magnesium tin nitride(11-20) (R3m, no. 160), 3.4 Å film
functional: DFT-PBEsol
average nearest-neighbor distance: 1.954 Å
slab thickness between the outermost nuclei: 1.829 Å
closest atom–atom distance: 1.942 Å